First-principles data

W in Im3̄m, cubic, vacancy-mediated lithium diffusion, substitutional on the W site, paired with V_W by optB86b-vdW on r2SCAN geometries (remark: not checked against measurements) -> migration energy for three-dimensional diffusion 1.71 eV, highest saddle-point energy for solute jumps, relative to the most stable solute–vacancy pair 0.51 eV, solute–vacancy binding energy (positive = attractive) -0.05 eV